Simulation summary

- ordered Sn0.5Ge0.0625Si0.4375 [P-4]: r2SCAN ΔEf 0.13 eV per atom
- Zr6CuP2 [P-62m]: LDA ΔEf -0.82 eV per atom
- CaYFe2O5 [P4/mmm]: r2SCAN ΔEf -2.45 eV per atom
- ZrGe2 [I4/mmm]: PET-OMAD-S (machine-learned potential) ΔEf -0.46 eV per atom